Compound & Space group & Theory & Result \\
\hline
GdYbAg2 & Fm-3m & DFT-r2SCAN & number of 4f electrons per ytterbium atom in filled states 13.7; centroid of the occupied Yb 4f PDOS (E_F = 0) -0.36 eV; number of 4d electrons per silver atom in filled states 9.7; centroid of the occupied Ag 4d PDOS (E_F = 0) -5.17 eV \\
SrIrSn & C2/m & DFT-r2SCAN & bare plasma frequency ω_pl 2.88 eV; root mean square (RMS) electron velocity on the Fermi surface 4.99 ×10⁵ m/s; interconnect figure of merit ρλ 30.9 ×10⁻¹⁶ Ω m²; plasma frequency along the direction where it is lowest 1.17 eV; ħω_p (max) 4.47 eV; ρλ along the most favorable axis 13.5 ×10⁻¹⁶ Ω m² \\
Rb2Ga2P2S9 & Pmn21 & r²SCAN+rVV10 & enthalpy of formation -0.84 eV/atom \\
Ca2AlGe2 & C2/m & DFT-r2SCAN & atomic volume 23.0 Å^3/atom \\
CaRh2Ga3 & P6/mmm & DFT-r2SCAN & ρλ along the worst axis 27.2 ×10⁻¹⁶ Ω m² \\
Ca3Sc2ZrAs6 & C2/m & DFT-r2SCAN & unscreened free-electron (Drude) plasma energy 3.19 eV; minimum unscreened plasma energy over polarizations 2.49 eV; lowest plasmon energy ħω_pl 16.19 eV; α_s (opaque sample) 59 %; daylight transmission at 10 nm thickness 43 %; spectral width of the hyperbolic regime 0.00 eV \\
LaMg2Sn2 & P4/mmm & DFT-r2SCAN & bare plasma frequency ω_pl 4.01 eV; root mean square (RMS) electron velocity on the Fermi surface 6.48 ×10⁵ m/s; interconnect figure of merit ρλ 21.2 ×10⁻¹⁶ Ω m²; plasma frequency along the direction where it is lowest 3.59 eV; ħω_p (max) 4.75 eV; ρλ along the most favorable axis 16.0 ×10⁻¹⁶ Ω m² \\
CaMgZn2H8 & P-3 & r²SCAN shifted to the HSE06 gap & direct-transition absorption onset at α = 1 × 10⁴ cm⁻¹ 4.79 eV; calculated offset of the absorption onset above the band gap 0.31 eV; direct-transition absorption onset at α = 10 × 10⁴ cm⁻¹ 4.83 eV; α_dir(589 nm) 0.00 per μm; photovoltaic efficiency limit of a 0.5 μm film from direct optical transitions 0.0 % \\
LaAgAl2 & R-3m & DFT-r2SCAN & average Bader volume of La 23.4 Å³; average Bader volume of Ag 24.4 Å³; average Bader volume of Al 18.6 Å³ \\
Cs4CdZnPb2 & C2/m & DFT-HSE06 & calculated minimum direct band gap 0.64 eV; calculated electronic band gap E_g with SOC included 0.61 eV; calculated SOC-corrected minimum direct gap 0.76 eV \\
Hf2PdPt5 & Pbam & DFT-r2SCAN & L* 80; CIELAB red-green coordinate a* 4; yellowness (b*) -1; C* (CIELAB color) 4 \\
Sr5(BO3)3F & Pnma & DFT-HSE06 & calculated energy gap 5.97 eV \\
TiBO3 & C2/c & r²SCAN+U & spin splitting between the valence band edges 2.69 eV; spin splitting between the conduction band edges 0.52 eV \\
C12H28B10Si2 & C2/m & r²SCAN+rVV10 & principal EFG component V_zz at the Si site 3.82 ×10²¹ V/m²; Si-site field-gradient asymmetry parameter 0.00 \\
Zr3N2 & R-3m & DFT-r2SCAN & Im ε_inter at ħω = 0.5 eV 56; Im ε_inter at ħω = 0.75 eV 46; Im ε_inter at ħω = 1 eV 37; Im ε_inter at ħω = 1.25 eV 34; Im ε_inter at ħω = 1.5 eV 25; Im ε_inter at ħω = 2 eV 16 \\
Ti2Ni3Si4 & Cmce & DFT-r2SCAN & ⟨q_Bader⟩(Ti) 1.37 e; ⟨q_Bader⟩(Ni) -0.84 e; ⟨q_Bader⟩(Si) -0.05 e \\